First-principles data

InTi$_{3}$N (Pm$\bar{3}$m) by SG4 (remark: without LO-TO splitting) → highest phonon wavenumber at q = 0 (without LO–TO splitting) 603 1/cm
PtCu$_{2}$Ni (P4/mmm) by PBEsol (remark: without LO-TO splitting) → highest phonon wavenumber at q = 0 (without LO–TO splitting) 254 1/cm
SnSi$_{2}$ (I4$_{1}$/amd), -0.75% biaxial strain parallel to (001) by r2SCAN (remark: without LO-TO splitting) → highest phonon wavenumber at q = 0 (without LO–TO splitting) 445 1/cm
Ag$_{2}$AuPt (P4mm) by EAM (force field) (remark: without LO-TO splitting) → highest phonon wavenumber at q = 0 (without LO–TO splitting) 165 1/cm